Formula	Case	Theory	Remark	Binding energy of the Ru 3d5/2 photoemission line (zero at the Fermi level, calibrated using one measured line) [eV]	Ruthenium 3d5/2 core-electron binding energy shift (ΔCEBE) from the same level in the substrate [eV]	Ru 3d5/2 CLS in the initial-state approximation, relative to the substrate peak [eV]	Screening component of the substrate-referenced ruthenium 3d5/2 binding-energy shift [eV]
bare Ru(0001)	surface Ru atom (bonded to 9 Ru, and to N and C of the adsorbate; 0.1 Å above the adsorbate-free surface's top heavy atom) beside intact adsorbed imidazole, coverage 0.99 per nm²	r²SCAN ΔSCF on r²SCAN+rVV10 geometries	its lab check passed, but had no case like this	279.79	-0.20	-0.20	0.00